DFT results

When an O atom (bonded to 2 In, 1 Ga and 1 Zn; 3.77 Å from the defect) at an O vacancy (charge +2; the missing O was bonded to 3 In; nearest metals In at 2.2 Å, In at 2.3 Å, In at 2.4 Å, Zn at 2.8 Å and Ga at 3.4 Å) in InGaZnO4 (amorphous, quench rate = 3 K/ps) is calculated with r2SCAN meta-GGA (remark: such values missed their lab check; a learned potential made the glass; includes a lasting rearrangement of the glass), the C_Q(¹⁷O) is -2.84 MHz and the quadrupolar asymmetry parameter η_Q is 0.74. We ran r2SCAN meta-GGA on an O atom (bonded to 2 In, 1 Ga and 1 Zn; 3.38 Å from the defect) at interstitial H (charge +1; as a hydroxyl; nearest metals Zn at 2.4 Å, In at 2.4 Å, Zn at 2.5 Å, Zn at 2.7 Å and Zn at 2.7 Å) in a-InGaZnO (In:Ga:Zn = 1:3:2) (remark: such values missed their lab check; a learned potential made the glass) and found that its C_Q(¹⁷O) is -2.56 MHz and its quadrupolar asymmetry parameter η_Q is 0.84. When an O atom (bonded to 1 In, 2 Ga and 1 Zn; 2.81 Å from the defect) at an O vacancy holding two H (charge +2; as one H on metal and a hydroxyl; the missing O was bonded to 1 In, 1 Ga and 2 Zn; nearest metals Ga at 1.8 Å, Zn at 2.1 Å, In at 2.5 Å, Zn at 2.9 Å and Zn at 3.5 Å) in amorphous In-Ga-Zn oxide (In:Ga:Zn = 4:2:3) is calculated with HSE06 on r2SCAN geometries (remark: such values missed their lab check; a learned potential made the glass), the C_Q(¹⁷O) is 4.46 MHz. We ran r2SCAN meta-GGA on an O atom (bonded to 2 In, 1 Ga and 1 Zn; 2.95 Å from the defect) at interstitial H (charge -1; as H on metal; nearest metals Ga at 1.6 Å, Zn at 2.4 Å, In at 2.7 Å, In at 3.3 Å and In at 3.3 Å) in a-InGaZnO (In:Ga:Zn = 2:1:1) (remark: such values missed their lab check; a learned potential made the glass; usually not the lowest form at this charge; the sign means little, as η is near 1) and found that its C_Q(¹⁷O) is -2.99 MHz and its quadrupolar asymmetry parameter η_Q is 0.90.